Calculated properties

- Mo₂CaSrO₈ [I4̄m2, no. 119]: DFT-HSE06 calculated least direct gap 5.36 eV, calculated band gap with spin-orbit coupling 5.36 eV